Computed values

RS-DDH gives NbRhPb in F-43m, no. 216 a calculated E_gap of 1.04 eV.

PET-MAD-S 1.6+D3(BJ) (machine-learned potential) gives Ba2ZnH6 in P-3m1, no. 164 ((0001) plane strained biaxially by -1.2%) a volume of 12.8 Å3/atom.

DFT-PBEsol predicts that CuBaF3 in Pm-3m has a Hill-averaged Poisson ratio of 0.470.

HSE12s+SOC gives SrCu2Te2 in I4/mmm, no. 139 (uniaxial [100] strain of +1.2%) a wavenumber of the lowest-lying optical phonon at the Brillouin zone centre (negative if imaginary) of 48.44 1/cm.

G0W0+BSE gives Li2LaAlO4 in I-42m (remark: doubtful) a binding energy of the first direct exciton of 0.948 eV, a spectral position of the lowest-energy bright exciton of 6.229 eV and a refractive index at λ = 589 nm from the Bethe–Salpeter equation of 1.940.

DFT-HSE06 predicts that ScIn2AlN4 in R-3m, no. 166 has a calculated min. direct gap of 3.039 eV.

DFT-r2SCAN predicts that GaAl3Sb3As in Pmm2 (+1.5% biaxial strain in the (100) plane, other dimensions held) has a calculated min. direct gap of 0.795 eV.

rev-vdW-DF2 predicts that HfSTe in P6_3mc, no. 186 has a volume of 26.2 Å3/atom.

DFT-HSE06 gives Ca2PF in Pmmn, no. 59 (+3% biaxial strain in (001), no Poisson relaxation) a calculated min. direct gap of 2.036 eV, a strain energy of 16.05 meV per atom and a ⟨σ∥⟩ (tension positive) of 3.743 GPa.

DFT-HSE06 predicts that ScMnGe in P-62m, no. 189 has an electronic density of states near the Fermi level (within about 0.4 eV) of 0.336 states/eV per atom, an electron spin polarization in an energy window around EF of -63.97 % and a maximum site-projected spin moment of 4.185 μB.

r2SCAN+SOC predicts that NbTi5C6 in P-3m1, no. 164 has a volume of 10.3 Å3/atom.

DFT-r2SCAN predicts that Sc3GaN4 in Cmmm, no. 65 ((010) plane strained biaxially by -1%) has a wavenumber of the lowest-lying optical phonon at the Brillouin zone centre (negative if imaginary) of 70.89 1/cm.